First-principles data

- hexagonal gallium(III) nitride, Rh-for-Ga substitution, net magnetization 0 μB (q = +2), 1 μB (q = +1): HSE06 + one-dimensional multiphonon theory (remark: such values missed their lab check badly, and real capture can be far faster) σ_p (direct multiphonon, 300 K, q = +1) 2.9e-17 cm², σ_p (direct multiphonon, 150 K, q = +1) 5.2e-18 cm², σ_p (direct multiphonon, 450 K, q = +1) 6.5e-17 cm², direct multiphonon hole capture coefficient at room temperature for the defect in charge state +1 2.9e-10 cm³/s, local Arrhenius activation energy of the cross-section for capturing a hole at charge +1, near 300 K 0.06 eV
- 4H-silicon carbide, B-for-Si substitution, Si(h) site, total magnetization 1 μ_B (q = 0) and 0 μ_B (q = -1): HSE06 + one-dimensional multiphonon theory (remark: the carrier changes its orbital on the way; from an extrapolated curve; near or past the s-wave limit, so it only shows fast capture; such values missed their lab check badly, and real capture can be far faster) σ_p (direct multiphonon, 300 K, q = -1) 8.4e-13 cm², σ_p (direct multiphonon, 150 K, q = -1) 1.6e-12 cm², σ_p (direct multiphonon, 450 K, q = -1) 6.3e-13 cm², direct multiphonon hole capture coefficient at room temperature for the defect in charge state -1 7.7e-06 cm³/s, local Arrhenius activation energy of the cross-section for capturing a hole at charge -1, near 300 K -0.02 eV
- monoclinic hafnium dioxide, Mg-for-Hf substitution, net magnetization 0 μB (q = 0), 1 μB (q = -1): HISS + one-dimensional multiphonon theory with HSE06 coupling (remark: one charge is never the lowest (negative U); the carrier changes its orbital on the way; one vibration describes it poorly; the host also self-traps holes; other routes probably dominate; such values missed their lab check badly, and real capture can be far faster) σ_p (direct multiphonon, 300 K, q = -1) 2.2e-23 cm²
- α-aluminium oxide (space group R-3c), interstitial C, net magnetization 0 μB (q = 0), 1 μB (q = -1): DD-r²SCAN + one-dimensional multiphonon theory with HSE06 coupling (remark: a lower electronic state was found; depends on where the coupling is taken; such values missed their lab check badly, and real capture can be far faster) direct MPE electron capture cross section at room temperature (initial charge 0) 7.1e-23 cm²
- HfZrO4 (space group Pc), W on Hf's site, net spin 1 μB at charge +1 and 2 μB at charge 0: DD-r²SCAN + one-dimensional multiphonon theory with HSE06 coupling (remark: other routes probably dominate; such values missed their lab check badly, and real capture can be far faster) direct MPE electron capture cross section at room temperature (initial charge +1) 2.5e-21 cm²
- hexagonal lanthanum(III) oxide (space group P-3m1), Mn-for-La substitution, net magnetization 4 μB (q = 0), 5 μB (q = -1): HISS + one-dimensional multiphonon theory with HSE06 coupling (remark: a lower electronic state was found; the carrier changes its orbital on the way; one vibration describes it poorly; such values missed their lab check badly, and real capture can be far faster) direct MPE electron capture cross section at room temperature (initial charge 0) 9.8e-17 cm²
- β-silicon nitride, complex of a Mg-for-Si substitution and the N vacancy, on N bonded to 3 Si at 1.73 Å on average, magnetization 0 μB per cell at charge +1 and 1 μB per cell at charge 0: DD-r²SCAN + one-dimensional multiphonon theory with HSE06 coupling (remark: one charge is never the lowest (negative U); from an extrapolated curve; other routes probably dominate; depends on where the coupling is taken; such values missed their lab check badly, and real capture can be far faster) direct MPE electron capture cross section at room temperature (initial charge +1) 2.7e-24 cm²
- monoclinic InGaZnO4 (IGZO) (space group P2/m), Hg-for-Ga substitution, ordered cation arrangement, net magnetization 0 μB (q = +1), 1 μB (q = 0): HISS + one-dimensional multiphonon theory with HSE06 coupling (remark: a lower electronic state was found; such values missed their lab check badly, and real capture can be far faster) σ_p (direct multiphonon, 300 K, q = 0) 8.5e-17 cm²
- zinc-blende InP (space group F-43m), Ga on P's site, net spin 2 μB at charge 0 and 1 μB at charge -1: HISS + one-dimensional multiphonon theory with HSE06 coupling (remark: the spin is unsure; the carrier changes its orbital on the way; from an extrapolated curve; other routes probably dominate; depends on where the coupling is taken; such values missed their lab check badly, and real capture can be far faster) direct MPE electron capture cross section at room temperature (initial charge 0) 6e-22 cm²
- diamond-cubic germanium (space group Fd-3m), Mo substitutional, net magnetization 2 μB (q = 0), 1 μB (q = -1): HSE06 + one-dimensional multiphonon theory (remark: the spin is unsure; other routes probably dominate; such values missed their lab check badly, and real capture can be far faster) direct MPE electron capture cross section at room temperature (initial charge 0) 2.6e-19 cm², direct MPE electron capture cross section at 150 K (initial charge 0) 4.6e-19 cm², direct MPE electron capture cross section at 450 K (initial charge 0) 1.8e-19 cm², electron capture coefficient C_n at room temperature by direct multiphonon capture, initial charge state 0 6.5e-12 cm³/s, E_a of the electron capture cross section around 300 K, defect initially in charge state 0 -0.02 eV
- diamond cubic silicon, complex of an As substitutional and a C substitutional, net magnetization 1 μB (q = 0), 0 μB (q = -1): r²SCAN + one-dimensional multiphonon theory with HSE06 coupling (remark: the pair isn't bound at some charges; from an extrapolated curve; other routes probably dominate; such values missed their lab check badly, and real capture can be far faster) σ_p (direct multiphonon, 300 K, q = -1) 4.4e-20 cm²
- cubic gallium(III) arsenide, interstitial Ir, spin magnetic moments of 2 and 1 μB in charge states +1 and 0, respectively, metastable in charge state +1: DD-r²SCAN + one-dimensional multiphonon theory with HSE06 coupling (remark: the spin is unsure; from an extrapolated curve; such values missed their lab check badly, and real capture can be far faster) σ_p (direct multiphonon, 300 K, q = 0) 9.7e-15 cm²
- α-quartz SiO2 (space group P3221), Ga on Si's site next to interstitial H, net spin 1 μB at charge +1 and 0 μB at charge 0: HISS + one-dimensional multiphonon theory with HSE06 coupling (remark: from an extrapolated curve; such values missed their lab check badly, and real capture can be far faster) σ_p (direct multiphonon, 300 K, q = 0) 2.1e-15 cm²
- baddeleyite (zirconium oxide), interstitial F, spin magnetic moments of 1 and 0 μB in charge states 0 and -1, respectively, metastable in charge state -1: r²SCAN + one-dimensional multiphonon theory with HSE06 coupling (remark: the host also self-traps holes; from an extrapolated curve; near or past the s-wave limit, so it only shows fast capture; such values missed their lab check badly, and real capture can be far faster) σ_p (direct multiphonon, 300 K, q = -1) 8.4e-15 cm²
- bixbyite indium sesquioxide (space group Ia-3), In vacancy, In sublattice position coordinated by 6 O atoms, mean separation 2.18 Å, total spin magnetization 1 μB (charge state -2), 0 μB (charge state -3), metastable state of the -2 defect: r²SCAN + one-dimensional multiphonon theory with HSE06 coupling (remark: one charge is never the lowest (negative U); the host also self-traps holes; from an extrapolated curve; other routes probably dominate; such values missed their lab check badly, and real capture can be far faster) σ_p (direct multiphonon, 300 K, q = -3) 4.6e-17 cm²
- zinc-blende SiGe (space group F-43m), Pt on Si's site, an ordered alloy, net spin 1 μB at charge +1 and 2 μB at charge 0: DD-r²SCAN + one-dimensional multiphonon theory with HSE06 coupling (remark: the same atoms are lower as another defect; the spin is unsure; from an extrapolated curve; other routes probably dominate; such values missed their lab check badly, and real capture can be far faster) σ_p (direct multiphonon, 300 K, q = 0) 2.4e-17 cm²